Simulation summary

Au1 In3 Pd2 (#164) was studied in BEEF-vdW, where its volume equals 19.6 Å³ per atom.
Co1 Mn3 Sn8 (#89) was studied in r2SCAN, where its lowest optical phonon at the zone centre (negative if imaginary) equals 62.17 cm⁻¹.
As1 Cu3 Se4 (#215) was studied in PET-OMat-S (machine-learned potential), where its lowest optical phonon at the zone centre (negative if imaginary) equals 52.74 cm⁻¹.
V2WMo (Fm-3m) (at 3 GPa) was studied in HSE06, where its density of states within about 0.2 eV of the Fermi level equals 0.623 states/eV per atom and its mean Fermi velocity equals 7.148 10⁵ m/s.
CuInSSe (I212121) (-2.25% uniaxial strain along [001]) was studied in PBEsol, where its volume equals 22.2 Å³ per atom.
Ga2 Pd1 Pt1 Ti2 (#187) (16 GPa) was studied in r2SCAN, where its density of states within about 0.2 eV of the Fermi level equals 0.526 states/eV per atom.
Co1 Cu1 Ru1 Ta1 (#216) was studied in HSE06, where its calculated band gap equals 0.00 eV.
Hf2 N3 Nb1 (#71) was studied in rev-vdW-DF2, where its density of states within about 0.2 eV of the Fermi level equals 0.300 states/eV per atom.
Within PET-OMat-S (machine-learned potential), In2AlGaSbAs3 (Cm) is found to have a volume of 28.1 Å³ per atom.
Within LDA, Al4 As1 N1 P2 (#6) is found to have a volume of 17.5 Å³ per atom.
Within HSE06+D3, AtCl3 (Cmc21) (+1.8% shear strain between [100] and [001]) (remark: doubtful: it relaxed to a cell whose proportions differ from the given one's by over 8%) is found to have a calculated band gap of 2.50 eV.
As2 Ga2 In1 N1 (#8) was studied in LDA, where its energy of formation equals -0.19 eV per atom.
Within RPA@r2SCAN, Ni2 P1 Si1 Y1 (#107) is found to have an energy of formation of -0.95 eV per atom.
C2 O4 Rb1 S2 Sc1 (#2) was studied in r2SCAN, where its hole mass (harmonic mean over directions) equals 1.694 m_e and its highest zone-centre vibration of the computed cell equals 1460 cm⁻¹.
In1 Sn1 Ti6 (#187) was studied in r2SCAN+SOC, where its volume equals 17.9 Å³ per atom.
Within HSE06, Ag1 Ba1 Br6 (#166) is found to have a density of states within about 0.2 eV of the Fermi level of 0.241 states/eV per atom.
Within r2SCAN+D3(BJ), Mo1 S2 Se1 Te1 Zr1 (#1) is found to have a density of states within about 0.4 eV of the Fermi level of 0.539 states/eV per atom and an energy of mixing from Mo2S2SeTe and Zr2S2SeTe in the Cm structure of 82.79 meV/atom.
Au3 Ta1 (#187) was studied in HSE06 (remark: doubtful: it includes the strain energy of another functional's geometry), where its energy of formation equals 0.01 eV per atom.
Within PBEsol, Ge1 In1 Ru3 Si1 (#139) is found to have a density of states within about 0.4 eV of the Fermi level of 0.493 states/eV per atom, a shear modulus (Hill average) of 78.89 GPa, a Young's modulus (Hill average) of 211.3 GPa, an elastic constant C11 of 336.5 GPa, an elastic constant C12 of 197.8 GPa and an elastic constant C13 of 150.2 GPa.
N4 Nb1 Ru1 Zr2 (#25) was studied in LDA, where its calculated band gap equals 0.00 eV.
Within r2SCAN, Al1 Cu2 Mg8 Zn1 (#89) is found to have a calculated band gap of 0.00 eV.
Within r2SCAN, S1 Se5 V1 Zr2 (#8) (remark: doubtful: it includes the strain energy of another functional's geometry) is found to have an energy of formation of -1.31 eV per atom.
Within r2SCAN, Nb1 O7 Sr2 Ta1 (#8) (biaxial ε∥ = -1.5%, (001) plane) is found to have a volume of 17.7 Å³ per atom.
Al1 Pd1 Rh1 Zn1 (#99) was studied in r2SCAN, where its resistivity times mean free path, ρλ (along c) equals 20.50 10⁻¹⁶ Ω m².
Within PBEsol, ordered ZnSe0.2Te0.8 (#119) is found to have a mean electron mass of 0.08 electron masses.
Within r2SCAN, As1 Ba1 Ca1 Cu2 P1 (#12) is found to have a lowest optical phonon at the zone centre (negative if imaginary) of 74.58 cm⁻¹.
WP2 (Cmc21) (+2% biaxial strain in the (001) plane) was studied in MS-B86bl, where its density of states within about 0.2 eV of the Fermi level equals 0.201 states/eV per atom, its energy relative to the unstrained cell equals 14.73 meV/atom and its mean in-plane stress, positive in tension equals 7.885 GPa.
Within PBEsol, BaMg2SbBi (P3m1) (remark: doubtful) is found to have a static permittivity of 18.0.
Within PET-MAD-S 1.6 (machine-learned potential), Al2 Ga1 N3 (#71) (-0.8% axial strain in the [010] direction) is found to have a volume of 8.6 Å³ per atom.
Within r2SCAN+D3(BJ), K2YBiS4 (P2/m) (remark: doubtful) is found to have a hole mass (harmonic mean over directions) of 0.920 m_e.
Ag1 Ga1 Ir1 Ti1 (#216) was studied in PBEsol, where its calculated band gap equals 0.00 eV.
Within SevenNet-l3i5 (machine-learned potential), Al3 As3 Ga1 Sb1 (#8) is found to have a shear modulus (Hill average) of 28.31 GPa, a Young's modulus (Hill average) of 73.34 GPa, a Poisson's ratio (Hill average) of 0.295, a Vickers hardness (empirical estimate) of 4.274 GPa, a longitudinal speed of sound in a polycrystal of 4.880 km/s and a transverse speed of sound in a polycrystal of 2.629 km/s.